DFT results

stepped silicon (001)-(2×1) surface, rebonded SB edge structure, all other surface sites capped by H, reaction SiHCl3(g) → SiCl3* + H* (dissociative adsorption) at two neighbouring rebonded atoms at a step's foot (bare Si and bare Si), lateral cell area of 4.73 nm² by RPBE//r2SCAN+rVV10 (remark: not checked against measurements) → adsorption energy prior to reaction, negative for binding 0.18 eV, reaction energy relative to the separated reactants -1.96 eV
α-cristobalite SiO2(101) with 4.9 single silanols per nm², reaction O-Si(SiCl3)Cl2* + H2O → O-Si(SiCl3)Cl(OH)* + HCl (co-reactant's ligand exchange; following O-H* + Si2Cl6 → O-Si(SiCl3)Cl2* + HCl; the grafted Si is bonded to one O of the surface; SiCl3 = trichlorosilyl), 1.63 nm² cell by rev-vdW-DF2//r2SCAN+rVV10 (remark: not checked against measurements) → adsorption energy prior to reaction, negative for binding -0.58 eV, reaction energy with both reactants and products at infinite separation -0.28 eV, reaction energy from separated reactants to adsorbed products, before desorption -0.67 eV, product desorption energy 0.38 eV
Cl-terminated Si(001)-(2×1) except at the reaction site, reaction C2H2(g) → C2H2* (addition to dangling bonds; one C atom bonds to each site) at the two atoms of one dimer (bare Ge and bare Ge), lateral cell area of 2.36 nm² by ωB97M-V//r2SCAN+rVV10 (remark: not checked against measurements) → adsorption energy prior to reaction, negative for binding -0.81 eV, reaction energy relative to the separated reactants -2.23 eV
bare monoclinic ZrO2(-111), reaction Hf(NEtMe)4 → Hf(NEtMe)3* + NEtMe* (dissociative adsorption), 1.33 nm² cell by rev-vdW-DF2//r2SCAN+rVV10 (remark: not checked against measurements; a more strongly bound state lies off this path) → adsorption energy prior to reaction, negative for binding -2.81 eV
Br-covered Ge(001)-2×1, reaction H2(g) + Br* → H* + HBr(g) (exchange with a surface group; the two bonds swap partners) at a surface Ge atom, 2.56 nm² cell by ωB97M-V//r2SCAN+rVV10 with a CCSD(T) cluster correction (remark: not checked against measurements) → adsorption energy prior to reaction, negative for binding -0.04 eV, reaction energy with both reactants and products at infinite separation 0.64 eV, reaction energy from separated reactants to adsorbed products, before desorption 0.45 eV, product desorption energy 0.19 eV